Simulation summary

1. orthorhombic AgAuIn$_2$ in Amm2: r²SCAN unscreened plasma energy of free electrons 7.60 eV, least unscreened plasma energy over polarisations 7.30 eV, lowest plasmon 10.31 eV, plasmonic quality −ε1/ε2 at 633 nm 1.2, sunlight absorbed by an opaque piece 18 %, daylight through a 10 nm film 18 %
2. monoclinic Sc$_3$Zr$_2$N$_4$ in C2/m: r²SCAN unscreened plasma energy of free electrons 2.94 eV, least unscreened plasma energy over polarisations 2.83 eV, lowest plasmon 13.41 eV, plasmonic quality −ε1/ε2 at 633 nm 0.01, sunlight absorbed by an opaque piece 51 %, daylight through a 10 nm film 37 %
3. hexagonal LaNi$_6$Si$_4$ in P$\bar{6}$m2: r²SCAN unscreened plasma energy of free electrons 3.58 eV, least unscreened plasma energy over polarisations 3.10 eV, lowest plasmon 16.19 eV, sunlight absorbed by an opaque piece 45 %, daylight through a 10 nm film 29 %, width of hyperbolic range 0.00 eV
4. Y2IrSe in R-3m: r²SCAN unscreened plasma energy of free electrons 4.00 eV, least unscreened plasma energy over polarisations 3.83 eV, lowest plasmon 12.98 eV, sunlight absorbed by an opaque piece 57 %, daylight through a 10 nm film 39 %, width of hyperbolic range 0.00 eV